Computed values

When O in place of one Mo atom 5.0 Å below the Si-terminated tetragonal MoSi2(112) surface (O relaxes off the site) is calculated with BEEF-vdW on rescaled rev-vdW-DF2 geometries (remark: the same calculation in rev-vdW-DF2 missed its lab check on pure metals), the substitution energy of O for Mo (O referenced to gas-phase H2O minus H2, Mo to solid Mo) is 4.07 eV. We ran rev-vdW-DF2 on Si in place of one Ti atom 0.6 Å below the Si/Ti-terminated C54-TiSi2(131) surface (cell edges a₀ < b₀ < c₀) (remark: this method missed its lab check on pure metals; metastable, as a structure with a displaced host atom lies lower) and found that its energy to replace one titanium atom with silicon using the elemental solids as reservoirs is 2.67 eV and its solute segregation energy (zero at the corresponding site 4.6 Å deep, negative where this site is more stable) is -1.14 eV. When Ti substituting for Ta in amorphous Ta50N32O18 (average over sites) is calculated with r²SCAN (remark: not checked against measurements; a learned potential made the glass), the energy of substitution with Ti and Ta chemical potentials taken from the bulk elements is -1.24 eV. We ran r²SCAN+rVV10 on rescaled rev-vdW-DF2 geometries on W-doped stepped Mo(321) (one dopant atom on the Mo site 2.3 Å below the surface) (remark: the same calculation in rev-vdW-DF2 missed its lab check on pure metals) and found that its energy to replace one molybdenum atom with tungsten using the elemental solids as reservoirs is 0.00 eV and its solute segregation energy (zero at the corresponding site 4.0 Å deep, negative where this site is more stable) is -0.01 eV. When V on Ti's site in amorphous TiN (mean over sites) is calculated with RPBE on r²SCAN geometries (remark: not checked against measurements; a learned potential made the glass), the energy of substitution with V and Ti chemical potentials taken from the bulk elements is 1.12 eV. We ran rev-vdW-DF2 on a single Ni-for-Al substitution in the surface plane of CoAl(110) with mixed Al/Co termination (remark: this method missed its lab check on pure metals) and found that its substitution energy E_sub (Ni from FM bulk Ni, Al to bulk Al) is 1.83 eV and its solute segregation energy (zero at the corresponding site 4.1 Å deep, negative where this site is more stable) is 0.05 eV. When Ta substituting for one Cu atom at a depth of 2.1 Å in Cu(111) is calculated with BEEF-vdW on rescaled rev-vdW-DF2 geometries (remark: the same calculation in rev-vdW-DF2 missed its lab check on pure metals), the energy to replace one copper atom with tantalum using the elemental solids as reservoirs is 1.33 eV and the solute segregation energy (zero at the corresponding site 4.1 Å deep, negative where this site is more stable) is 0.07 eV. When Cu in place of one Al atom 5.8 Å below the Al-terminated RuAl(100) surface is calculated with RPBE on rescaled rev-vdW-DF2 geometries (remark: the same calculation in rev-vdW-DF2 missed its lab check on pure metals), the energy to replace one aluminum atom with copper using the elemental solids as reservoirs is 2.29 eV. We ran BEEF-vdW on rescaled rev-vdW-DF2 geometries on Mo substituting for one Ni atom at a depth of 0.2 Å in Al/Ni-terminated NiAl(110) (remark: the same calculation in rev-vdW-DF2 missed its lab check on pure metals) and found that its Mo_Ni defect formation energy (μ_Mo from solid Mo, μ_Ni from ferromagnetic bulk Ni) is 1.76 eV and its solute segregation energy (zero at the corresponding site 4.2 Å deep, negative where this site is more stable) is 0.10 eV. We ran RPBE on rescaled rev-vdW-DF2 geometries on Si_Co in CoSi(100) (Co/Si termination, site depth 4.3 Å) (remark: the same calculation in rev-vdW-DF2 missed its lab check on pure metals; the clean slab may be magnetic) and found that its Si_Co defect formation energy (μ_Si from solid Si, μ_Co from ferromagnetic bulk Co) is 2.48 eV. We ran r²SCAN+rVV10 on rescaled rev-vdW-DF2 geometries on P-doped stepped Rh(211) (one dopant atom on the Rh site 4.5 Å below the surface) (remark: the same calculation in rev-vdW-DF2 missed its lab check on pure metals; the slab may have a lower magnetic state) and found that its E_subst for P replacing Rh, with μ(P) = E(PH3, gas) − (3/2)E(H2, gas) and μ(Rh) = E(solid Rh) per atom is -0.25 eV. We ran r²SCAN+rVV10 on rescaled rev-vdW-DF2 geometries on Mo in place of one Si atom 1.4 Å below the Si-terminated MnP-type RhSi(011) surface (axes b < a < c) (remark: the same calculation in rev-vdW-DF2 missed its lab check on pure metals; a whole plane shifted sideways, so it may depend on the slab's size) and found that its energy to replace one silicon atom with molybdenum using the elemental solids as reservoirs is 3.36 eV. When In in place of one Ir atom in the top plane of the stepped Ir(211) surface is calculated with r²SCAN+rVV10 on rescaled rev-vdW-DF2 geometries (remark: the same calculation in rev-vdW-DF2 missed its lab check on pure metals), the E_subst for In replacing Ir, with μ(In) = E(InH3, gas) − (3/2)E(H2, gas) and μ(Ir) = E(solid Ir) per atom is -4.19 eV and the solute segregation energy (zero at the corresponding site 4.6 Å deep, negative where this site is more stable) is -2.75 eV. When Ga in place of one Al atom 4.7 Å below the Al(111) surface is calculated with rev-vdW-DF2 (remark: this method missed its lab check on pure metals), the E_subst for Ga replacing Al, with μ(Ga) = E(GaH3, gas) − (3/2)E(H2, gas) and μ(Al) = E(solid Al) per atom is -1.39 eV. We ran r²SCAN+rVV10 on rescaled rev-vdW-DF2 geometries on I in place of one Si atom in the top plane of the Si-terminated TaSi2(10-12) surface (I relaxes off the site) (remark: the same calculation in rev-vdW-DF2 missed its lab check on pure metals) and found that its E_f(I_Si) vs. HI(g) − 0.5 H2(g) and solid Si is -1.08 eV and its solute segregation energy (zero at the corresponding site 4.2 Å deep, negative where this site is more stable) is -5.08 eV. When Ag substituting for one Si atom at a depth of 2.5 Å in Ni/Si-terminated NiSi(111) (c > a > b cell setting) is calculated with r²SCAN+rVV10 on rescaled rev-vdW-DF2 geometries (remark: the same calculation in rev-vdW-DF2 missed its lab check on pure metals), the energy to replace one silicon atom with silver using the elemental solids as reservoirs is 2.03 eV and the solute segregation energy (zero at the corresponding site 4.9 Å deep, negative where this site is more stable) is 0.01 eV. We ran RPBE on rescaled rev-vdW-DF2 geometries on the Ti_Ta defect 4.0 Å beneath the Al-terminated (110) surface of Al3Ta (remark: the same calculation in rev-vdW-DF2 missed its lab check on pure metals) and found that its energy to replace one tantalum atom with titanium using the elemental solids as reservoirs is -0.30 eV. We ran rev-vdW-DF2 on Ta substituting for one W atom at a depth of 4.6 Å in W(100) (remark: this method missed its lab check on pure metals) and found that its energy to replace one tungsten atom with tantalum using the elemental solids as reservoirs is -0.26 eV. We ran r²SCAN+rVV10 on rescaled rev-vdW-DF2 geometries on Cl substituting for one Sc atom at a depth of 2.6 Å in Al/Sc-terminated Al3Sc(111) (relaxed Cl position: off-site) (remark: the same calculation in rev-vdW-DF2 missed its lab check on pure metals) and found that its E_f(Cl_Sc) vs. HCl(g) − 0.5 H2(g) and solid Sc is 3.43 eV and its solute segregation energy (zero at the corresponding site 4.9 Å deep, negative where this site is more stable) is -1.23 eV. We ran r²SCAN+rVV10 on rescaled rev-vdW-DF2 geometries on substitutional Pt on the Ni site 4.4 Å below the Ni-terminated δ-Ni2Si(100) surface (c > a > b cell setting) (remark: the same calculation in rev-vdW-DF2 missed its lab check on pure metals; the clean slab may be magnetic) and found that its Pt_Ni defect formation energy (μ_Pt from solid Pt, μ_Ni from ferromagnetic bulk Ni) is 0.01 eV. When the Cu_Zr defect 4.3 Å beneath the Si-terminated (021) surface of ZrSi2 (axes c < a < b, Cu relaxes off the site) is calculated with BEEF-vdW on rescaled rev-vdW-DF2 geometries (remark: the same calculation in rev-vdW-DF2 missed its lab check on pure metals), the energy to replace one zirconium atom with copper using the elemental solids as reservoirs is 4.14 eV and the solute segregation energy (zero at the corresponding site 4.6 Å deep, negative where this site is more stable) is 0.22 eV. When the S_Ti defect 4.0 Å beneath the Al-terminated (110) surface of Al3Ti (relaxed S position: off-site) is calculated with RPBE on rescaled rev-vdW-DF2 geometries (remark: the same calculation in rev-vdW-DF2 missed its lab check on pure metals), the substitution energy of S for Ti (S referenced to gas-phase H2S minus H2, Ti to solid Ti) is 1.90 eV. We ran RPBE on rescaled rev-vdW-DF2 geometries on Sn_Ni in FM Ni(111) (site depth 4.0 Å) (remark: the same calculation in rev-vdW-DF2 missed its lab check on pure metals) and found that its substitution energy (Sn taken from solid α-Sn, Ni returned to ferromagnetic solid Ni) is 0.05 eV. When Sn substituting for one Al atom at a depth of 4.3 Å in Al/Rh-terminated RhAl(110) is calculated with rev-vdW-DF2 (remark: this method missed its lab check on pure metals), the energy to substitute tin for aluminum, with solid α-tin and solid aluminum as reservoirs is 2.11 eV. We ran BEEF-vdW on rescaled rev-vdW-DF2 geometries on F in place of one Pt atom 4.6 Å below the Pt(111) surface (remark: the same calculation in rev-vdW-DF2 missed its lab check on pure metals) and found that its E_f(F_Pt) vs. HF(g) − 0.5 H2(g) and solid Pt is 2.90 eV. We ran rev-vdW-DF2 on Ag in place of one Si atom 0.4 Å below the Si-terminated NbSi2(10-12) surface (remark: this method missed its lab check on pure metals) and found that its energy to replace one silicon atom with silver using the elemental solids as reservoirs is 1.12 eV and its solute segregation energy (zero at the corresponding site 4.1 Å deep, negative where this site is more stable) is -1.26 eV. When the Si-terminated NiSi2(111) surface with one Si atom at 1.4 Å depth replaced by O (relaxed O position: off-site) is calculated with r²SCAN+rVV10 on rescaled rev-vdW-DF2 geometries (remark: the same calculation in rev-vdW-DF2 missed its lab check on pure metals; metastable, as the impurity lies lower away from the site), the substitution energy of O for Si (O referenced to gas-phase H2O minus H2, Si to solid Si) is 1.93 eV and the solute segregation energy (zero at the corresponding site 4.6 Å deep, negative where this site is more stable) is 0.20 eV. We ran r²SCAN on Mo substituting for Hf in amorphous Hf41Si11N48 (average over sites) (remark: not checked against measurements; a learned potential made the glass) and found that its energy of substitution with Mo and Hf chemical potentials taken from the bulk elements is 2.88 eV.